Simulation summary

compound  space group  system  method  remark  result
cubic Y2O3  Ia-3  interstitial C, in the lowest form on its migration path  r2SCAN  a rival form or path lies close; not checked against measurements  lowest principal value of the elastic dipole (positive if it expands the crystal) (charge -2, Fermi level at the valence band top) 5.5 eV; middle principal value of the elastic dipole (positive if it expands the crystal) (charge -2, Fermi level at the valence band top) 8.1 eV; highest principal value of the elastic dipole (positive if it expands the crystal) (charge -2, Fermi level at the valence band top) 20.6 eV
RhO(hfac)(ads) → Rh(hfac)(ads) + O(ads) on Rh(100)  -  hfac: hexafluoroacetylacetonate  harmonic transition-state theory on r²SCAN+rVV10//rev-vdW-DF2  the same calculation in rev-vdW-DF2 missed its lab check on barriers; a bond is so stretched that an adsorbate may be little more than its pieces  log10 of the backward rate constant in s⁻¹ (300 °C, per site at unit coverages) 9.2
chlorinated α-Al2O3(0001), with 5.1 terminal Cl and 5.1 bridging OH per nm²  -  surface O atom (bonded to 3 Al, and to Si of the adsorbate; 2.7 Å below the adsorbate-free surface's top heavy atom; one of 3 alike) beside the adsorbed product of the step O-H* + SiH3(NiPr2) → O-SiH3* + HNiPr2, coverage 0.73 per nm²  r²SCAN ΔSCF on r²SCAN+rVV10 geometries  its lab check passed, but had no case like this; the product may have lower forms  core-level O 1s binding energy (from the vacuum level of the adsorbate-free surface, calibrated to one measured line) 538.72 eV; core-level O 1s binding-energy shift (relative to the substrate's own line) 0.59 eV; initial-state part of the O 1s shift (relative to the substrate's own line) 0.69 eV; final-state (screening) part of the O 1s shift (relative to the substrate's own line) -0.10 eV
c-boron nitride  -  Fe on the B site (Fe_B), charge +1, atom: N with 3 B at 1.56 Å and 1 Fe at 1.74 Å, 1.7 Å from the defect  r2SCAN  -  Bader charge of N (ground state) -1.82 e; change in the Bader charge of N (from the perfect crystal) 0.37 e